DFT results

With r2SCAN+D3(BJ), we obtain for C16H8S3 (P2_12_12_1, #19) a computed minimum direct energy gap of 3.060 eV.
Calculations on CTe2 (carbon ditelluride) (Ibam, #72) (input symmetry Ibam, SG 72) with HSE06 hybrid DFT yield a computed minimum direct energy gap of 0.635 eV.
Calculations on ZrSSe (Pmn2_1, #31) with r2SCAN+rVV10 yield a computed minimum direct energy gap of 1.060 eV.
With v2-sregTM, we obtain for Ca2Ta2O7 (calcium pyrotantalate) (Fd-3m, #227) a computed minimum direct energy gap of 2.590 eV.
With r2SCANh, we obtain for C6H6BrN (P2_1/m, #11) a computed minimum direct energy gap of 4.718 eV.
Calculations on C6H6In2F2O4 (P-1, #2) (at 2 GPa) with r2SCAN+D3(BJ)-ATM yield a computed minimum direct energy gap of 3.530 eV.
With HSE06@PBE, we obtain for GaAl2As3 (P3m1) (on the lattice of GaAl2P3) a computed minimum direct energy gap of 2.622 eV.
With M06-SX, we obtain for BaSe2O (P-42_1m, #113) a computed minimum direct energy gap of 1.500 eV.
With r2SCAN+rVV10, we obtain for Cd3MgS2Te2 (R3m, #160) a computed minimum direct energy gap of 0.555 eV.
With sX-LDA, we obtain for rock-salt barium monoxide (Fm-3m, #225) (strained +3% in shear between [001] and [110]) a computed minimum direct energy gap of 2.835 eV, a strain-induced change in total energy of 2.066 meV atom⁻¹ and a shearing stress (τ) of 1.121 GPa. As measured, unstrained BaO (NaCl type, Fm-3m) has a smallest direct gap of 3.98 eV (single crystal, 2 K, direct gap at X point).
Calculations on InB3N4 (Cm) with B3LYP yield a computed minimum direct energy gap of 1.881 eV.
With HSE06+D3(BJ), we obtain for HfSeTe (P21/m) a computed minimum direct energy gap of 0.628 eV.
Calculations on CsSbCl6 (R-3m) with PBE0 yield a computed minimum direct energy gap of 4.028 eV.
With HSE06+D3, we obtain for C6H8B2O4 (P-1) (-1.2% biaxial strain in the (010) plane) a computed minimum direct energy gap of 4.453 eV, a strain-induced change in total energy of 0.400 meV atom⁻¹ and a mean in-plane stress (negative in compression) of -0.430 GPa.
With DD-PBE0, we obtain for C12H10Cl2HgN2O4 (P-1, #2) a computed minimum direct energy gap of 5.238 eV.
With HSE06 hybrid DFT, we obtain for CuHg2AlSe4 (I-42m, #121) a computed minimum direct energy gap of 0.848 eV.
With TM, we obtain for CaPbC2O6 (R-3, #148) a computed minimum direct energy gap of 4.331 eV.
Calculations on BaBiSbB2O7 (R3, #146) with TASK yield a computed minimum direct energy gap of 4.055 eV.
With r2SCAN+rVV10, we obtain for cubic perovskite potassium cadmium fluoride (constrained to the RbCdF3 lattice) a computed minimum direct energy gap of 5.495 eV.
With HSE06+D3(BJ), we obtain for C12H8AgN5O3 (C2, #5) (at 4.5 GPa) a computed minimum direct energy gap of 2.928 eV.
With vdW-DF, we obtain for Sr2AgO2I (R-3m, #166) a computed minimum direct energy gap of 2.585 eV.
With HSE06 hybrid DFT, we obtain for ZrTiSSe3 (Pm) (+1% uniaxial strain along [001]) a computed minimum direct energy gap of 0.764 eV.
With MVS, we obtain for stannite copper zinc silicon sulfide (biaxial ε_∥ = +1.6%, (110) plane) a computed minimum direct energy gap of 1.955 eV. In experiments on unstrained Cu2ZnSiS4 (wurtz-stannite, Pmn21), the smallest direct gap is 3.32 eV (300 K).
Calculations on BAl2P2As (P3m1, #156) with HSE06 hybrid DFT yield a computed minimum direct energy gap of 1.744 eV and a direction-averaged hole mass m_h (harmonic mean) of 0.336 mₑ.